At the r2SCAN+rVV10 level, MoF6 adsorbed on F-terminated TiN(111) (a full F monolayer on the sites of the next N layer) (supercell area of 0.93 nm²) (remark: includes a rearrangement of the surface) shows a shortest F–Ti distance between the molecule and the surface (F in the molecule, Ti in the surface) of 1.90 angstrom, a maximum Mo-F bond elongation upon adsorption of 19 % and a net Bader charge on the adsorbed molecule of -1.39 e.